Crystal & Space group & Case & Functional & Work function [eV] \\
\hline
tetragonal ordered Hf$_{0.8}$Ti$_{0.2}$N(001) surface & I4/m, #87 & 4.5 Å thick & DFT-PBEsol & 2.87 \\
Mn$_{4}$Al$_{3}$ & - & (001) film, thickness ≈ 10 Å, indexed as {100} in the underlying cubic cell & hybrid DFT (HSE06) & 3.23 \\
cubic VRhSb(110) surface & F-43m, #216 & 8.5 Å thick & DFT-PBEsol & 4.56 \\
trigonal La$_{6}$Ag$_{2}$Zn(10-10) surface & P-3m1, #164 & 14.1 Å thick & DFT-PBEsol & 2.90 \\
orthorhombic MnFeB$_{2}$(010) surface & Amm2, #38 & 7.2 Å thick & HISS & 4.01 \\
trigonal CoAg(10-10) surface & P-3m1, #164 & 7.0 Å thick & r2SCAN+rVV10 & 4.65 \\
tetragonal TaW$_{2}$Mo$_{4}$(110) surface & I4mm, #107 & 11.1 Å thick & DFT (r2SCAN) & 4.59 \\
cubic InNiSb(110) surface & F-43m, #216 & 10.9 Å thick & DFT (r2SCAN) & 4.51 \\